First-principles data

the aqueous oxidation of the Ga-As bond of Ga(OH)2(H2O)-AsH2 (a cluster model of GaAs) by HO2⁻ (3 further explicit waters, etchant at 1 mol/L, multistep oxidation) was studied in LC-ωPBE-D3(BJ)/SMD//B3LYP-D4 (remark: this method missed its lab check; includes the metal's uptake of water; the metal may hold too few waters), where its ΔG(separated reactants → reactant complex) at 25 °C equals -44.5 kJ/mol, its ΔG_rel of the first saddle point vs. separated reactants, new As-O bond with O-O breaking, 25 °C equals 76.2 kJ/mol, its Gibbs free energy of the second transition state (H transfer) relative to the separated reactants at 25 °C equals -242.1 kJ/mol, its ΔG_rel of the 2nd intermediate vs. free reactants (intact bond, cleaved oxidant, only water or nothing newly bound to the metal), 25 °C equals -302.3 kJ/mol and its Gibbs energy of the third activated complex (Ga-O bond forming) minus the summed Gibbs energies of the individual reactants at 25 °C equals -270.8 kJ/mol.